Simulation summary

formula; system; method; remark; ¹⁷O NMR quadrupolar coupling parameter C_Q [MHz]
amorphous In-Ga oxide (In:Ga = 1:2); "O atom (bonded to 1 In and 2 Ga; 2.86 Å from the defect) at an O vacancy holding one H (charge +1; as H on metal; the missing O was bonded to 1 In and 2 Ga; nearest metals Ga at 1.9 Å, In at 2.2 Å, Ga at 2.3 Å, Ga at 3.1 Å and Ga at 3.7 Å)"; HSE06 on r2SCAN geometries; "such values missed their lab check; a learned potential made the glass"; 5.04
amorphous oxide of In and Ga in the atomic ratio 1:1; "O atom (bonded to 1 In and 2 Ga; to 3 Ga without the defect; 1.50 Å from the defect) at an O vacancy (charge +2; the missing O was bonded to 1 In and 2 Ga; nearest metals Ga at 1.7 Å, Ga at 1.8 Å, In at 2.1 Å, Ga at 2.9 Å and Ga at 3.2 Å)"; HSE06 on r2SCAN geometries; "such values missed their lab check; a learned potential made the glass; includes a lasting rearrangement of the glass"; 4.08